{"formula": "rhombohedral InGa₂AlO₆", "sg": "R3, #146", "case": "+3% biaxial strain parallel to (0001), zero out-of-plane strain", "xc": "SevenNet-0 (machine-learned potential)", "energy relative to the unstrained structure [meV atom⁻¹]": 26.34, "direction-averaged in-plane stress σ_ip (positive for tension) [GPa]": 12.69}